Task: estimate the HSEsol result for CsNbBr3Cl3 [R3m].
Answer: calculated energy band gap 2.6 eV

Task: estimate the r²SCAN+rVV10 result for ordered Ag2Te0.5S0.5 [No. 4].
Answer: calculated energy band gap 0.1 eV

Task: estimate the DFT (PBE) result for As1 Cl2 Hg2 [No. 12].
Answer: calculated energy band gap 1.2 eV

Q: What does hybrid DFT (HSE06) give for Cl1 Cu1 Hg1 S1 [No. 10]?
A: The calculated energy band gap is 1.6 eV.
In experiments on Cl1 Cu1 Hg1 S1 (orthorhombic), the band gap is 1.52 eV (298 K).

Task: estimate the hybrid DFT (HSE06) result for Al2 Mg3 P4 [No. 23].
Answer: calculated energy band gap 2.4 eV

Q: What does hybrid DFT (HSE06) give for PbGeO4 [Cmmm]?
A: The calculated energy band gap is 1.0 eV.

Q: What does hybrid DFT (HSE06) give for mercury thioindate [No. 227]?
A: The calculated energy band gap is 1.4 eV.
Measurements on it find a band gap of 2.0 eV (spinel, 300 K, direct, optical).

Task: estimate the r²SCAN+U result for Sr3Fe4O7 [Cmmm].
Answer: calculated energy band gap 1.3 eV

Q: What does DFT (r2SCAN) give for Te1 Ti6 Zn1 [No. 200]?
A: The calculated energy band gap is 0.0 eV.

Task: estimate the r²SCAN+rVV10 result for N1 O1 S2 U2 [No. 115].
Answer: calculated energy band gap 0.0 eV

Task: estimate the r²SCAN+D4 result for C8 O4 Se2 [No. 58].
Answer: calculated energy band gap 1.4 eV

Q: What does PBE0 give for rubidium hexafluorobismuthate [No. 84]?
A: The calculated energy band gap is 6.5 eV.

Task: estimate the hybrid DFT (HSE06) result for Bi1 Cs2 Ga1 I6 [No. 225].
Answer: calculated energy band gap 0.9 eV

Task: estimate the GW (G0W0 from r²SCAN) result for zinc(II) sulfate [No. 82].
Answer: calculated energy band gap 8.4 eV

Task: estimate the hybrid DFT (HSE06) result for As2 F7 Na1 [No. 58].
Answer: calculated energy band gap 6.6 eV

Q: What does hybrid DFT (HSE06) give for Rb1 Ta1 Te3 [No. 194]?
A: The calculated energy band gap is 0.0 eV.

Q: What does hybrid DFT (HSE06) give for Cu2S [P43212]?
A: The calculated energy band gap is 1.7 eV.
When Cu2S (chalcocite, orthorhombic) is measured, the band gap is 1.2 eV (direct).

Task: estimate the GW (G0W0 from r²SCAN) result for Ag1 Ir1 O8 S2 [No. 12].
Answer: calculated energy band gap 4.3 eV

Q: What does DFT (PBE) give for Ge3 O12 Sb4 [No. 146]?
A: The calculated energy band gap is 3.7 eV.

Task: estimate the hybrid DFT (HSE06) result for As4 Be4 Cd1 Mg1 [No. 160].
Answer: calculated energy band gap 0.3 eV

Task: estimate the hybrid DFT (HSE06) result for Al2 Mg1 Se4 [No. 82].
Answer: calculated energy band gap 3.8 eV

Task: estimate the hybrid DFT (HSE06) result for hafnyl fluoride [No. 98].
Answer: calculated energy band gap 7.2 eV

Q: What does hybrid DFT (HSE06) give for Au2 Hg1 S2 [No. 64]?
A: The calculated energy band gap is 2.6 eV.

Task: estimate the DFT (r2SCAN) result for Co2 Li1 P2 [No. 139].
Answer: calculated energy band gap 0.0 eV